Simulation summary

At the vdW-DF3-opt1 level, SiC₃N₄ in #6 (remark: doubtful: it includes the strain energy of another functional's geometry) shows an energy of mixing ΔE_mix (reference states: CN and SiN, both in space group Pnnm) of 221.2 meV per atom.
According to RPA@r2SCAN, Si₃CN₄ in #6 has an energy of mixing ΔE_mix (reference states: CN and SiN, both in space group Pnnm) of 183.9 meV per atom.